LaF2I (space group #166), +3% isotropic strain within the (0001) plane; rev-vdW-DF2; volume 23.3 Å³ per atom